rev-vdW-DF2 run on CH3N(CH2)CH2 adsorbed on the Al/Cu-terminated (101) surface of θ-CuAl2 (remark: this method missed its lab check) finished: E_form (ref. CH4(g), NH3(g), H2(g)) = 2.90 eV
r2SCAN+rVV10 run on stibnite Sb2S3, N at the S position, on the 4c site with 3 Sb neighbours at a mean 2.75 Å (remark: a lower state may be missing) finished: unpaired-spin count for q = +5 = 0.0, unpaired-spin count for q = -1 = 0.0
r2SCAN+rVV10 run on amorphous Si40C44H60 (SiC:H, [H] = 42 at.%), reaction Si-H + HBr → Si-Br + H2 of one molecule with one Si-H bond, at one 1.5 Å bond picked for a low transition state, with the attacked Si bonded to 1 H and 3 C, and the leaving H to 1 Si (remark: not checked against measurements; the glass is a bond-switching model) finished: insertion energy of the intact molecule from the gas phase to a site beside the bond in the empty glass = -0.30 eV
GGA-PBEsol run on Mg_4 cluster on uncovered β-Si3N4(0001), lowest form found, unreacted with the surface (remark: the same calculation in r2SCAN+rVV10 missed its lab check; the intact adatom is only metastable; the surface is metastable, as it has a lower form) finished: binding energy per atom relative to isolated adatoms (positive = bound) = 0.03 eV